Computed values

V_O defect in the interface region of HfO₂ on GaN(0001), depth 2.1 Å in a-HfO₂ from interface 2 with the N face (0001̄) of GaN, site with 3 Hf neighbours | HSE06 (remark: one site in one model; this method missed its lab check) | Fermi contact coupling of 177Hf at the atom carrying the most spin, charge state +1: 202.8 MHz